Crystal  Space group  lab value  Theory  Result
HfCu₄In  P-6m2, No. 187  -  r²SCAN  density ρ 10.46 g/cm³; formation energy ΔEcp relative to the most competing phases 4 meV/atom; E_coh 4.20 eV/atom; N(EF) 0.36 per eV per atom
ThB2  P6/mmm  -  GGA-PBE  density ρ 10.38 g/cm³; formation energy ΔEcp relative to the most competing phases 61 meV/atom; E_coh 6.72 eV/atom; N(EF) 0.28 per eV per atom
Ni₃Al₂Si  Cmmm, No. 65  -  r²SCAN  density ρ 6.26 g/cm³; formation energy ΔEcp relative to the most competing phases 19 meV/atom; E_coh 4.90 eV/atom; N(EF) 0.31 per eV per atom
SrLaCu₄  P6/mmm, No. 191  -  r²SCAN  density ρ 6.20 g/cm³; formation energy ΔEcp relative to the most competing phases 25 meV/atom; E_coh 3.66 eV/atom; N(EF) 0.67 per eV per atom
Ti₂Hg₂N  P-3m1, No. 164  -  r²SCAN  density ρ 10.86 g/cm³; formation energy ΔEcp relative to the most competing phases 14 meV/atom; E_coh 3.92 eV/atom; N(EF) 0.52 per eV per atom
PdTlPbBi  Cmc2₁, No. 36  -  r2SCAN+rVV10  density ρ 11.89 g/cm³; formation energy ΔEcp relative to the most competing phases 11 meV/atom; E_coh 3.27 eV/atom; N(EF) 0.41 per eV per atom
Gd₅Pd₂Bi  I4/mcm, No. 140  -  r²SCAN  density ρ 9.25 g/cm³; formation energy ΔEcp relative to the most competing phases 27 meV/atom; E_coh 4.53 eV/atom; N(EF) 0.96 per eV per atom
ZrGeTe  P4/nmm, No. 129  density 7.51 g/cm³ (tetragonal, directly measured, not X-ray)  r²SCAN  density ρ 6.76 g/cm³; E_coh 4.84 eV/atom; N(EF) 0.216 per eV per atom